First-principles data

adatom of H on the S face on free-standing monolayer MoSSe (Janus 2H); HSE (remark: such values missed their lab check); transition level above valence band (+1/0): 1.37 eV; transition level below conduction band (+1/0): 0.74 eV; transition level relative to the vacuum level (+1/0): -4.70 eV
a-InGaZnO4 at a low density of 4.75 g/cm³, O atom (neighbours Ga at 1.82 Å (which has 4 O), In at 2.14 Å (4 O), In at 2.15 Å (5 O); 2.72 Å from the defect) at an O vacancy (charge +1; the missing O was bonded to 1 In, 1 Ga and 1 Zn; nearest metals In at 1.7 Å, Zn at 1.9 Å, Ga at 2.7 Å, Zn at 2.9 Å and Zn at 3.6 Å); r²SCAN (remark: a learned potential made the glass; this form is never the stable one in HSE06); net s spin on the atom (in its PAW sphere): 0.011 electrons; net p spin on the atom (in its PAW sphere): 0.055 electrons
diamond cubic elemental silicon, boron–bismuth defect pair (B_Si–Bi_Si), charge 0, atom: B with 3 Si at 2.06 to 2.07 Å and 1 Bi at 2.40 Å, part of the defect; r²SCAN ΔSCF (remark: such values missed their lab check, which had only other elements; one k-point can split like atoms by about 0.3 eV); core-level B 1s binding-energy shift (relative to B on Si's site at charge -1): 0.67 eV; initial-state part of the B 1s shift (relative to B on Si's site at charge -1): 0.77 eV; final-state (screening) part of the B 1s shift (relative to B on Si's site at charge -1): -0.10 eV
wz-Al0.75Sc0.25N with a cation-site B concentration of 12.5%, cell and ions relaxed to zero stress, one Al30Sc12B6N48 SQS cell, single ferroelectric domain; r²SCAN (remark: the same calculation in r2SCAN+rVV10 missed its lab check); piezoelectric constant d33: 18.6 pm/V; piezoelectric constant d31: -6.6 pm/V; piezoelectric constant d15: -1.9 pm/V; piezoelectric constant d33,f of a clamped film (along c): 11.47 pm/V
amorphous In-Ga-Zn oxide (In:Ga:Zn = 4:1:1), O atom (bonded to 2 In and 1 Ga; 3.00 Å from the defect) at an O vacancy holding one H (charge +1; as H on metal; the missing O was bonded to 2 In and 1 Ga; nearest metals In at 2.0 Å, In at 2.2 Å, Ga at 2.9 Å, In at 3.3 Å and In at 3.9 Å); LAK on r²SCAN geometries (remark: such values missed their lab check; a learned potential made the glass; includes a lasting rearrangement of the glass); quadrupole coupling C_Q of ¹⁷O: 4.43 MHz
clean α-Al2O3(0001), C atom (in CF; bonded to F, and to O and Al of the surface) of reacted CF2 (split into CF (on Al and O) and F (on Al)), at a coverage of 0.73/nm²; r²SCAN ΔSCF on r²SCAN+rVV10 geometries (remark: not checked against measurements; other products may be lower; less sure, as electrons probably drifted into a level that the hole pulls down); core-level C 1s binding-energy shift (relative to C bonded to 2 F in gaseous CF2): -4.43 eV; final-state (screening) part of the C 1s shift (relative to C bonded to 2 F in gaseous CF2): -3.47 eV
amorphous gallium zinc oxide with an atomic Ga:Zn ratio of 5:1, O atom (bonded to 3 Ga; 3.26 Å from the defect) at an O vacancy holding two H (charge 0; as two H on metals; the missing O was bonded to 2 Ga and 2 Zn; nearest metals Zn at 1.8 Å, Ga at 2.0 Å, Ga at 2.1 Å, Zn at 2.3 Å and Ga at 3.3 Å); r²SCAN (remark: such values missed their lab check; a learned potential made the glass); quadrupole coupling C_Q of ¹⁷O: 5.77 MHz; field-gradient asymmetry η: 0.64
layered hexagonal Al0.67Sc0.33N (layers constrained to be planar) doped with 18.8% Zn on the cation sublattice and charge-compensated by 6.25% vacancies on the N sublattice, σ = 0, single SQS configuration, Al23Sc16Zn9N45; r²SCAN (remark: not checked against measurements); lattice constant a: 3.487 Å; lattice constant c: 4.305 Å
AlMe2Cl adsorbed on AlN(0001), with NH2 on three in four of the top Al atoms and NH3 on the rest, coverage 1.00 × 10¹⁴ cm⁻², molecular state; r²SCAN+rVV10 (remark: the slab has an unscreened polarization field); shortest bond from adsorbate Al to surface N: 2.03 Å; shortest hydrogen bond (N-H···Cl, from the surface's H to the acceptor): 2.42 Å; largest change in Al-Cl bond length on adsorption: 0.091 Å; largest change in Al-C bond length on adsorption: 0.032 Å
gas-phase dissociative ionization e⁻ + GeMe2I2 → GeMe2I + I⁺ + 2 e⁻; ωB97M-V//ωB97X-D3(BJ) (remark: not checked against measurements); thermochemical threshold energy at 0 K: 13.15 eV
bare Ru(0001), HfCl4 adsorbed on a full inhibitor layer of thiophene (bound by thiophene → C4H4S*; 2.5 per nm²), less one molecule per cell,, 1.57 nm² cell; transition-state theory on r²SCAN+rVV10 (remark: not checked against measurements; with estimated vibrations); Arrhenius activation energy of molecular desorption (250 °C): 1.77 eV; log10 of the prefactor of molecular desorption in s⁻¹ (250 °C): 17.6; log10 of the rate constant of molecular desorption in s⁻¹ (150 °C): -3.5; log10 of the rate constant of molecular desorption in s⁻¹ (250 °C): 0.5; log10 of the rate constant of molecular desorption in s⁻¹ (350 °C): 3.3
EtI adsorbed on amorphous SiO2 with 4.1 OH per nm², coverage 0.69 × 10¹⁴ cm⁻², molecular state; r²SCAN+rVV10 (remark: one small patch, and a learned potential made the glass; the surface is metastable, as it has a lower form); deformation energy of the surface: 0.11 eV; deformation energy of the adsorbate: 0.01 eV; interaction energy of the deformed adsorbate and surface: -0.87 eV; nonlocal dispersion term of the adsorption energy: -0.34 eV